First-principles data

Rh-Ag compound RhAg₈ in I4/mmm, #139, (001) face, 4.1 Å slab by vdW-DF-C09 => work function φ 4.56 eV
HfZr2 in Cmcm, (001) surface, 7.6 Å film by GAM => work function φ 4.08 eV
V5S4 in I4/m, (101) surface, 11.8 Å film by r2SCAN => work function φ 3.80 eV
Mg-Zn-In compound Mg₆ZnIn₂ in P6̄2m, #189, (101̄0) face, 21.0 Å slab by r2SCAN => work function φ 3.91 eV
Sc₆Ga₂N (scandium gallium nitride) in Fm3̄m, #225, (111) face, 5.0 Å slab by PBEsol => work function φ 3.91 eV
Hf₂Zr₃C₅ (hafnium zirconium carbide) in C2/m, #12, (100) face, 19.0 Å slab by PBEsol => work function φ 3.63 eV
Ba-Au compound BaAu in Pnma, #62, (100) face, 8.3 Å slab by optB88-vdW => work function φ 2.24 eV
La-Pt-Ga compound LaPtGa₂, slab cut parallel to the (001) plane, thickness: approx. 9 Å, indexing: ordered cell, substitution: Al for outermost Ga by PBEsol => work function φ 3.97 eV
Mg-Sc-Ni compound MgScNi in P4/mmm, #123, (110) face, 9.0 Å slab by LDA => work function φ 3.72 eV
Hf6In5Sb in Cmmm, (010) surface, 19.8 Å film by r²SCAN+SOC => work function φ 3.88 eV
Ti-V compound TiV₃ in Cmcm, #63, (001) face, 6.3 Å slab by HSE06 => work function φ 4.78 eV
Au-Cu compound Au₁₃Cu₂ in P1̄, #2, (100) face, 9.9 Å slab by HSE06 => work function φ 4.94 eV
Au-Ag-Al compound Au₄Ag₃Al in P4/mmm, #123, (110) face, 4.2 Å slab by HSE06 => work function φ 4.61 eV
Zr₂O (zirconium oxide), slab cut parallel to the (010) plane, approx. thickness 8 Å, Ti instead of the outermost Zr by PBEsol+U => work function φ 3.47 eV
Co-Ni compound CoNi₄ in I4/m, #87, (001) face, 6.9 Å slab by mBEEF => work function φ 4.77 eV
VSn2 in P6422, (0001) surface, 4.9 Å film by PBEsol => work function φ 4.19 eV